Compound & Space group & Method & Maximum local magnetic moment [μ_B] & Js [T] & Lowest energy among non-FM spin configurations, referenced to FM [meV per magnetic atom] \\
\hline
tetragonal Co4ZnO5 & I-4m2 & HSE06 hybrid DFT & 2.47 & 0.00 & -77 \\
triclinic NbVB2O6 & P-1 & r2SCAN+U & 2.25 & 0.00 & -4 \\